a search for hops corrected in HSE06 (with a learned potential, which alone relaxed some or all structures) run on ZrMoN2 (Pnma) (remark: here with no correction for the supercell's size) finished: Em (Cu_i, lowest-barrier path, HSE06) = 0.329 eV
r²SCAN run on CuAl8(100) surface (I4/mmm) finished: surface energy γ = 1.10 J m-2
HSE06 run on Mg4Te3Se (Pm-3m) finished: calculated Eg^dir = 1.07 eV
HSE06 run on Bi24PdAs7S48 (P1) finished: calculated energy band gap = 1.23 eV
r²SCAN run on Mg7TcBe8Si16P32 (P1) finished: magnetization M = 0.00 Bohr magnetons per atom
r²SCAN run on MnGe (P6/mmm) finished: E_form = -0.10 eV atom⁻¹
r²SCAN run on Ba2Sr2As2O(001) surface (I4/mmm) finished: VBM depth below vacuum = 2.64 eV
r²SCAN run on NaMg4P3 (R-3m), Si_{i} center (remark: with the framework broken) finished: binding energy (BE) of one additional Si atom = -2.88 eV
the study of a defect (r2SCAN+rVV10, along one configuration coordinate) run on CuGaTeSe (I212121), Ni on Cu's site finished: room-temperature spectral width of the acceptor emission = 0.17 eV
r2SCANh run on CuIn3Se5 (P1) finished: magnetization M = 0.00 Bohr magnetons per atom
r²SCAN run on HfTaC2 (R-3m), NSP calculation finished: mean atomic volume = 11.7 Å³/atom
r2SCAN+rVV10 run on Ag2HgGeSe4 (I-42m) finished: magnetization M = 0.00 Bohr magnetons per atom
an independent-particle absorption spectrum (r2SCAN, shifted to HSE06's gap) run on Cs2Ag2ZrTe4 (C222), gap: HSE06, wavelength: 589, thickness: 500 finished: calculated absorption onset relative to the band gap = 0.63 eV, refractive index n (λ = 589 nm) = 2.86, Δn(589 nm) = 0.052
RPBE run on Mn3As2 (C2/m), (20-1) surface finished: O adsorption energy (RPBE) = -0.32 eV
r²SCAN run on chalcopyrite InGaP2(102) surface finished: surface energy γ = 0.79 J m-2
DD-RSH-CAM run on Mg5ZnO6 (C2/m) finished: calculated DD-RSH-CAM band gap = 7.48 eV
the study of a defect (r2SCAN, against HSE06's band edges) run on Ag3Sn2Ge3P6 (I-43m), Cl_{i} center finished: mid-gap defect formation energy in the most favourable chemical-potential limit = 1.92 eV, formation energy of the interstitial with the Fermi level at midgap, referenced to the pure element = 0.26 eV
the study of a defect (r2SCAN, against HSE06's band edges) run on GaAl2P3 (Cc), vanadium replacing Al finished: mid-gap defect formation energy in the most favourable chemical-potential limit = 1.55 eV, E_form (lowest-energy defect site, midgap EF, growth conditions favouring the defect) = 1.55 eV
r²SCAN run on Hf2CuGe4(041) surface (Cmcm) finished: surface energy γ = 1.44 J m-2
r2SCAN+rVV10 run on NiRu11O48 (P1) (remark: the magnetic order is undecided) finished: magnetization M = 0.03 Bohr magnetons per atom
r²SCAN run on AgPbSbS3 (P2_1/c) finished: ρ = 5.96 g/cm³, formation energy ΔEcp relative to the most competing phases = 6 meV atom⁻¹, cohesive energy Ec = 3.24 eV atom⁻¹ [experiment: density 6.3 g/cm³ (freieslebenite)]
r2SCAN+rVV10 run on CaDy2Te4 (P2/m) finished: mean atomic volume = 34.0 Å³/atom
r2SCAN for the defects, against the other code's G0W0 band edges run on Mg3WN4 (Pmn2_1) finished: p-type Fermi-level pinning energy relative to the G₀W₀ valence band maximum = 1.41 eV, n-type dopability limit EC − EF (EC from one-shot GW) = 0.14 eV
r2SCANh run on In2AsS (P4/mmm) finished: magnetization M = 0.00 Bohr magnetons per atom